DFT results

## Mn2Al (I4/mmm), temperature: 300
r2SCAN meta-GGA results
share of the heat-carrying phonons' scattering that is by four-phonon collisions at 300 K by the Boltzmann equation in r2SCAN: 5.8 %
free path beyond which half of the heat is carried at 300 K by the Boltzmann equation in r2SCAN: 20.4 nm

## NiCoS4 (P2_1/c), temperature: 300
r2SCAN meta-GGA results
share of the heat-carrying phonons' scattering that is by four-phonon collisions at 300 K by the Boltzmann equation in r2SCAN: 8.3 %
free path beyond which half of the heat is carried at 300 K by the Boltzmann equation in r2SCAN: 21.7 nm

## Zr8Co2N (C2/m), temperature: 300
r2SCAN meta-GGA results
share of the heat-carrying phonons' scattering that is by four-phonon collisions at 300 K by the Boltzmann equation in r2SCAN: 4.5 %
free path beyond which half of the heat is carried at 300 K by the Boltzmann equation in r2SCAN: 22.3 nm

## ZrPt8 (I4/mmm), temperature: 300
r2SCAN meta-GGA results
share of the heat-carrying phonons' scattering that is by four-phonon collisions at 300 K by the Boltzmann equation in r2SCAN: 7.6 %
free path beyond which half of the heat is carried at 300 K by the Boltzmann equation in r2SCAN: 11.2 nm